Simulation summary

tetragonal AlTe (aluminum monotelluride) in I4/mcm
functional: PET-OMat-S (machine-learned potential)
E_f: -0.2 eV/atom

monoclinic ZrW₂S₂Se₄ in C2
functional: hybrid DFT (HSE06)
remark: doubtful: it includes the strain energy of another functional's geometry
E_f: -0.7 eV/atom

tetragonal Sr₂ZnS₂F₂ in P4̄m2
functional: DFT (PBEsol)
E_f: -2.5 eV/atom

tetragonal ZrWMo₂Si₈ in P4/mmm
functional: r2SCAN+SOC
E_f: -0.4 eV/atom

Hf2NSe in R3m
functional: TM
E_f: -1.4 eV/atom

cubic PtZnIn in F4̄3m
functional: DFT (r2SCAN)
E_f: -0.5 eV/atom

monoclinic ordered Cs₁.₅Rb₁.₅Au₂I in C2/m
functional: rev-vdW-DF2
E_f: -0.7 eV/atom

SnPbGe7Si in Cm
functional: DFT (r2SCAN)
E_f: 0.1 eV/atom

tetragonal Mg₃Au₄Al in P4/mmm
functional: DFT (r2SCAN)
E_f: -0.5 eV/atom

rhombohedral Cs₃TeO₃F₃ in R3
functional: SevenNet-l3i5 (machine-learned potential)
E_f: -2.0 eV/atom

tetragonal AgIn₃As₂Se₂ in P4̄m2
functional: WC
E_f: -0.3 eV/atom

monoclinic AuPbCl₃ in Pm
functional: DFT (PBEsol)
E_f: -0.7 eV/atom